Calculated properties

When N on O's site next to Sb on Sn's site in rutile SnO2 (P42/mnm) (charge 0, Cs symmetry) is calculated with HSE06 at r2SCAN's lattice, the bond length N-Sb (at the defect) is 1.964 Å.